Calculated properties

Crystal & Symmetry & System & Method & Remark & Result \\
\hline
bare Cu(100) & - & reaction SiH2Cl2 → SiH2Cl* + Cl* (dissociative adsorption), 1.01 nm² cell & rev-vdW-DF2//r2SCAN+rVV10 & not checked against measurements & precursor-state adsorption energy before reaction (negative = bound) -0.55 eV; energy of the product relative to the separated reactants -1.07 eV; reaction energy for the lowest-energy site found, from separated reactants to product -1.28 eV \\
cleavage of the Si-O bond at Si(CH₃)₂-O by the OH⁻ anion in water, low-κ organosilicate ring model Si(CH₃)₂O(SiH₂O)₃ & - & 3 additional explicit H₂O, etchant at 1 mol L⁻¹, associative reaction path & LC-ωPBE-D3(BJ)/SMD//B3LYP-D4 & this method missed its lab check & activation free energy at 25 °C (largest rise from the reactants or any earlier minimum) 74.3 kJ/mol; log10 of the reaction rate per bond in 1/s from the Eyring equation at 25 °C with 1 M etchant -0.2 \\
amorphous Ru₃₆W₅₄C₁₀ (a-Ru₃₆W₅₄C₁₀) & - & melt-quench model & PBEsol & a learned potential made the glass & closest C···C contact 2.94 Å; closest C···Ru contact 1.98 Å; closest C···W contact 2.00 Å; closest Ru···Ru contact 2.33 Å; closest Ru···W contact 2.36 Å; closest W···W contact 2.55 Å \\
beta-Ga2O3 & C2/m & Fe on Ga's site next to N on O's site, charge +1, spin 5/2, on the Ga site with 6 O at a mean 2.00 Å and the O site with 3 Ga at a mean 1.87 Å, about Cs symmetry & PBEsol on HSE06 geometries & - & total spin population on the Fe atoms 4.01 electrons; total spin population on the Ga atoms 0.07 electrons; total spin population on the N atoms 0.13 electrons; total spin population on the O atoms 0.79 electrons \\
gaseous Hf(NMe2) & - & name: (dimethylamido)hafnium & G0W0@ωB97X-D3(BJ)//ωB97X-D3(BJ) & not checked against measurements & ionization energy of occupied level 13, counted from the highest, degenerate levels grouped 27.4 eV; ionization energy of occupied level 14, counted from the highest, degenerate levels grouped 39.6 eV \\
a free-standing (110) film of 4 cation layers cut from α-PbO2-type (Pbcn) TiO2 & - & indexed on a 4.5 × 5.5 × 4.9 Å cell, with 2 H2O taken up on each face per 35 Å² cell & r2SCAN on r2SCAN+rVV10 geometries & not checked against measurements; these methods wrongly put other TiO2 phases below rutile & energy above the bulk rutile polymorph (P42/mnm) plus free H₂O at 0 K -59.1 meV per cation; energy of the parent bulk crystal relative to bulk rutile (P42/mnm) -19.5 meV per cation \\
α-cristobalite SiO₂(101) surface with a single-silanol density of 4.9 nm⁻² & - & reaction O-Co(MeCp)* + H2O → O-Co(OH)* + MeCpH (co-reactant's ligand exchange; following O-H* + Co(MeCp)2 → O-Co(MeCp)* + MeCpH; the grafted Co is bonded to one O and one OH of the surface), 1.63 nm² slab cell & HSE06-D3(BJ)//r2SCAN+rVV10 & not checked against measurements; the reference surface relaxed to a lower form & precursor-state adsorption energy before reaction (negative = bound) -0.44 eV; overall reaction energy, from separated reactants to separated products 0.68 eV; reaction energy for the lowest-energy site found, between separated reactants and separated products 0.64 eV; E(adsorbed products) − E(separated reactants), before desorption -0.42 eV; product desorption energy 1.09 eV \\
magnesium aluminate spinel & No. 227 & Nb incorporated on the Al sublattice (Nb_Al) & HSE06 & less sure for a partly filled d or f shell; the host's gap may be too narrow & (2+/+) level relative to the valence band maximum 3.28 eV; (2+/+) level's depth below the conduction band minimum 3.90 eV; (+/0) level relative to the valence band maximum 4.51 eV; (+/0) level's depth below the conduction band minimum 2.67 eV; (0/-) level relative to the valence band maximum 5.74 eV; (0/-) level's depth below the conduction band minimum 1.45 eV \\